DFT results

## 2H-VS2 in P63/mmc
r2SCAN+rVV10 results
density: 3.59 g cm⁻³
energy relative to the most stable decomposition products: 14 meV/atom
energy of cohesion: 4.75 eV atom⁻¹